Computed values

We ran r2SCAN ΔSCF on r2SCAN+rVV10 geometries on a surface Ru atom (bonded to 9 Ru, and to C of the adsorbate; level with the adsorbate-free surface's top heavy atom; one of 3 alike) beside the adsorbed product of the step InMe3 → InMe2* + Me* on bare Ru(0001) (coverage 0.99 per nm²) (remark: its lab check passed, but had no case like this; the product may have lower forms) and found that its Ru 3d5/2 BE (vs. EF, one-point calibration to experiment) is 279.78 eV, its Ru 3d5/2 chemical shift referenced to the substrate's own Ru 3d5/2 line is -0.21 eV, its initial-state Ru 3d5/2 chemical shift referenced to the substrate signal is -0.16 eV and its final-state contribution to the Ru 3d5/2 core-level shift relative to the substrate peak is -0.05 eV.